First-principles data

the first intermediate in the aqueous cleavage of the Zr-O bond of Zr(OH)3-OZr(OH)3 (a cluster model of ZrO2) by F⁻, 1 further explicit water, etchant at 1 mol/L, a path on which the metal first binds the new group; at this point: with the bond whole and a new group other than water on the metal | ωB97M-V/SMD//B3LYP-D4 | Wiberg bond index of the Zr–O bond to the leaving group 0.85 | IAO atomic charge at the Zr centre 1.77 e | net atomic charge of the leaving O from IAO population analysis -0.86 e | Wiberg bond index of the newly formed Zr–F bond 0.60
the third transition state in the aqueous cleavage of the Zr-O bond of Zr(OH)3-OZr(OH)3 (a cluster model of ZrO2) by HO2⁻ (keeping its O-O bond), 3 further explicit waters, etchant at 1 mol/L, a path on which the metal first binds the new group; at this point: H transfer | ωB97M-V/SMD//B3LYP-D4 | Wiberg bond index of the Zr–O bond to the leaving group 0.47 | IAO atomic charge at the Zr centre 1.70 e | net atomic charge of the leaving O from IAO population analysis -0.85 e
the first transition state in the aqueous cleavage of the Zr-O bond of Zr(OH)F2-OZr(OH)3 (a cluster model of ZrO2) by HCl, 3 further explicit waters, etchant at 1 mol/L, its parts already together, a path on which the metal first binds the new group; at this point: Zr-Cl forms | ωB97M-V/SMD//B3LYP-D4 | Wiberg bond index of the Zr–O bond to the leaving group 0.56 | IAO atomic charge at the Zr centre 1.88 e | net atomic charge of the leaving O from IAO population analysis -0.81 e | Zr-Cl Wiberg bond order (forming bond) 0.12
TS3 structure for aqueous F⁻ cleavage of the Zr-O bond of the ZrO2 cluster model Zr(OH)3-OZr(OH)3, 2 further explicit waters, etchant at 1 mol/L, a path on which the metal first binds the new group; at this point: Zr-O breaks | ωB97M-V/SMD//B3LYP-D4 | Wiberg bond index of the Zr–O bond to the leaving group 0.05 | IAO atomic charge at the Zr centre 1.78 e | net atomic charge of the leaving O from IAO population analysis -0.89 e
second intermediate state on the reaction path for Zr–O bond rupture by HF in water-solvated Zr(OH)3-OZr(OH)3 (cluster model for ZrO2), 2 further explicit waters, etchant at 1 mol/L, a path on which the metal first binds the new group; at this point: with the bond whole and a new group other than water on the metal | ωB97M-V/SMD//B3LYP-D4 | Wiberg bond index of the Zr–O bond to the leaving group 0.48 | IAO atomic charge at the Zr centre 1.77 e | net atomic charge of the leaving O from IAO population analysis -0.83 e | Wiberg bond index of the newly formed Zr–F bond 0.65